Pt$_8$Ce$_2$P [Amm2] by DFT-r2SCAN => mean Bader atomic volume of cerium 19.1 Å3, mean Bader atomic volume of platinum 18.9 Å3, mean Bader atomic volume of phosphorus 12.8 Å3